We ran HSE06 with spin–orbit coupling on the junction between InAs0.5P0.5 and In0.5625Al0.4375As, (001) orientation, at the in-plane lattice constant of InP and found that its electron barrier from the first layer into the second is 0.377 eV, its hole barrier from the first layer into the second is 0.0818 eV, its computed first layer's gap is 0.834 eV and its computed second layer's gap is 1.29 eV. When the junction between CaHfO3 and SrSnO3, (001) orientation, at the in-plane lattice constant of GdScO3 is calculated with a dielectric-dependent hybrid with spin–orbit coupling (remark: this method failed a lab check: barrier for electrons), the electron barrier from the first layer into the second is -2.59 eV. We ran a dielectric-dependent hybrid with spin–orbit coupling on the junction between β-AlIn0.5Ga0.5O3 and β-Al1.5In0.5O3, (−201) orientation, at the in-plane lattice constant of β-Ga2O3 and found that its electron barrier from the first layer into the second is 0.710 eV, its computed first layer's gap is 5.13 eV and its computed second layer's gap is 6.11 eV. When the junction between InAs0.5625P0.4375 and In0.9375Ga0.0625P, (001) orientation, at the in-plane lattice constant of InP is calculated with HSE06 with spin–orbit coupling, the electron barrier from the first layer into the second is 0.258 eV, the hole barrier from the first layer into the second is 0.340 eV, the computed first layer's gap is 0.767 eV and the computed second layer's gap is 1.36 eV. When the junction between Ge and Si0.4375Ge0.5625, (110) orientation, at the in-plane lattice constant of Si is calculated with HSE06 with spin–orbit coupling, the electron barrier from the first layer into the second is -0.0206 eV, the hole barrier from the first layer into the second is 0.488 eV, the computed first layer's gap is 0.173 eV and the computed second layer's gap is 0.640 eV. When the junction between GaAs and Al0.0625Ga0.9375As0.5625Sb0.4375, (001) orientation, at the in-plane lattice constant of GaAs is calculated with HSE06 with spin–orbit coupling, the electron barrier from the first layer into the second is 0.184 eV, the hole barrier from the first layer into the second is -0.561 eV, the computed first layer's gap is 1.30 eV and the computed second layer's gap is 0.927 eV. When the junction between Zn0.375Cd0.625Se and Cd0.4375Mg0.5625S0.0625Se0.9375, (001) orientation, at the in-plane lattice constant of InP is calculated with HSE06 with spin–orbit coupling, the electron barrier from the first layer into the second is 0.435 eV, the hole barrier from the first layer into the second is 0.426 eV, the computed first layer's gap is 1.62 eV and the computed second layer's gap is 2.48 eV. We ran HSE06 with spin–orbit coupling on the junction between AlSb and InAs0.4375P0.5625, (110) orientation, at the in-plane lattice constant of InAs0.4375P0.5625 and found that its electron barrier from the first layer into the second is -0.720 eV, its hole barrier from the first layer into the second is 0.645 eV, its computed first layer's gap is 0.950 eV and its computed second layer's gap is 0.875 eV. When the junction between Zn0.625Cd0.375Se0.875Te0.125 and MgSe, (001) orientation, at the in-plane lattice constant of InP is calculated with HSE06 with spin–orbit coupling, the electron barrier from the first layer into the second is 0.808 eV, the hole barrier from the first layer into the second is 1.11 eV, the computed first layer's gap is 1.61 eV and the computed second layer's gap is 3.52 eV. When the junction between InP and MgS0.625Se0.375, (110) orientation, at the in-plane lattice constant of InP is calculated with HSE06 with spin–orbit coupling (remark: this method failed a lab check: barrier for electrons), the electron barrier from the first layer into the second is 0.750 eV. We ran HSE06 with spin–orbit coupling on GaSb/Al0.125Ga0.875Sb on InAs(001) and found that its electron barrier from the first layer into the second is 0.0667 eV, its hole barrier from the first layer into the second is 0.0562 eV, its computed first layer's gap is 0.610 eV and its computed second layer's gap is 0.733 eV. When the junction between Zn0.0625Cd0.9375Te and Hg0.5Cd0.5Te, (001) orientation, at the in-plane lattice constant of CdTe is calculated with HSE06 with spin–orbit coupling, the electron barrier from the first layer into the second is -0.603 eV, the hole barrier from the first layer into the second is -0.240 eV, the computed first layer's gap is 1.27 eV and the computed second layer's gap is 0.425 eV. We ran HSE06 with spin–orbit coupling on Si0.34375Ge0.65625/Si0.375Ge0.625 on Si(001) and found that its electron barrier from the first layer into the second is -0.0112 eV, its hole barrier from the first layer into the second is 0.0354 eV, its computed first layer's gap is 0.668 eV and its computed second layer's gap is 0.693 eV. We ran HSE06 with spin–orbit coupling on GaSb/Hg0.375Mg0.625Se on GaSb(110) (remark: this method failed a lab check: barrier for electrons) and found that its electron barrier from the first layer into the second is -0.541 eV. We ran a dielectric-dependent hybrid with spin–orbit coupling on the junction between β-Al1.5In0.5O3 and β-In0.25Ga1.75O3, (001) orientation, at the in-plane lattice constant of β-Al1.5In0.5O3 and found that its electron barrier from the first layer into the second is -0.947 eV, its computed first layer's gap is 6.10 eV and its computed second layer's gap is 4.86 eV. When the junction between Zn0.5625Cd0.4375Se and Hg0.125Zn0.5625Cd0.3125Se, (001) orientation, at the in-plane lattice constant of Zn0.625Cd0.375Se is calculated with HSE06 with spin–orbit coupling, the electron barrier from the first layer into the second is -0.204 eV, the hole barrier from the first layer into the second is -0.0737 eV, the computed first layer's gap is 1.80 eV and the computed second layer's gap is 1.52 eV. We ran HSE06 with spin–orbit coupling on the junction between ZnSe and MgS, (001) orientation, at the in-plane lattice constant of ZnSe and found that its electron barrier from the first layer into the second is 0.579 eV, its hole barrier from the first layer into the second is 1.64 eV, its computed first layer's gap is 2.32 eV and its computed second layer's gap is 4.54 eV. When the junction between AlAs and In0.3125Al0.6875As, (001) orientation, at the in-plane lattice constant of Al0.6875Ga0.3125As is calculated with HSE06 with spin–orbit coupling, the electron barrier from the first layer into the second is 0.0937 eV, the hole barrier from the first layer into the second is -0.311 eV, the computed first layer's gap is 1.99 eV and the computed second layer's gap is 1.77 eV. When the junction between In0.5Ga0.5As and In0.5Al0.5As0.875P0.125, (001) orientation, at the in-plane lattice constant of InP is calculated with HSE06 with spin–orbit coupling, the electron barrier from the first layer into the second is 0.545 eV, the hole barrier from the first layer into the second is 0.309 eV, the computed first layer's gap is 0.652 eV and the computed second layer's gap is 1.51 eV. We ran HSE06 with spin–orbit coupling on the junction between CdS0.8125Te0.1875 and Hg0.4375Zn0.5625Se, (001) orientation, at the in-plane lattice constant of Zn0.125Mg0.875Se and found that its electron barrier from the first layer into the second is -0.337 eV, its hole barrier from the first layer into the second is -0.171 eV, its computed first layer's gap is 1.48 eV and its computed second layer's gap is 0.975 eV. We ran HSE06 with spin–orbit coupling on the junction between GaSb and Al0.0625Ga0.9375Sb, (001) orientation, at the in-plane lattice constant of InAs and found that its electron barrier from the first layer into the second is 0.0134 eV, its hole barrier from the first layer into the second is 0.0281 eV, its computed first layer's gap is 0.610 eV and its computed second layer's gap is 0.652 eV. We ran HSE06 with spin–orbit coupling on In0.8125Ga0.1875As0.6875P0.3125/In0.625Ga0.375As on InP(001) and found that its electron barrier from the first layer into the second is -0.0931 eV, its hole barrier from the first layer into the second is -0.0996 eV, its computed first layer's gap is 0.728 eV and its computed second layer's gap is 0.536 eV. When the junction between Si0.90625Sn0.09375 and Si0.1875Ge0.8125, (001) orientation, at the in-plane lattice constant of Ge is calculated with HSE06 with spin–orbit coupling, the electron barrier from the first layer into the second is 0.572 eV, the hole barrier from the first layer into the second is -0.309 eV and the computed second layer's gap is 0.824 eV. We ran HSE06 with spin–orbit coupling on the junction between GaAs and GaAs0.25P0.75, (001) orientation, at the in-plane lattice constant of GaAs and found that its electron barrier from the first layer into the second is 0.151 eV, its hole barrier from the first layer into the second is 0.195 eV, its computed first layer's gap is 1.30 eV and its computed second layer's gap is 1.65 eV.